| Crystal | Space group | System | Method | Remark | Result |
|---|---|---|---|---|---|
| Pt3NiSi4 | Pm | - | DFT-LDA | - | calculated band gap 0.0 eV |
| ZrSe2 | - | sheet | hybrid DFT (HSE06) | - | calculated smallest direct gap 1.870 eV |
| Bi2S3 (bismuth sulphide) | - | two-dimensional crystal | DFT (PBE) | - | ionization energy 6.4 eV |
| TiTa2C3 | Cmcm | - | DFT (PBE) | doubtful | density of states within about 0.4 eV of the Fermi level 0.303 states/eV per atom |
| TaWTe4 | P-6m2 | - | LDA (VWN) | - | density of states within about 0.2 eV of the Fermi level 0.560 states/eV per atom |
| Ti2TaCu3 | P3m1 | - | DFT-LDA | doubtful: it includes the strain energy of another functional's geometry | energy of formation 0.2 eV/atom |
| NbMo2ReS8 | P3m1 | +3% isotropic strain within the (0001) plane | rev-vdW-DF2 | doubtful | largest spin moment on one atom 0.197 μB |
| CsBa2AsBr2 | P-6m2 | - | DFT (r2SCAN) | - | static permittivity 11 |